Computed values

## M-yttrium orthotantalate in C2/c, #15, Ta-site Pd, 1-in-4 replacement
PBEsol results
net spin magnetisation per cell: 1 Bohr magnetons
maximum site-projected spin moment: 0.272 Bohr magnetons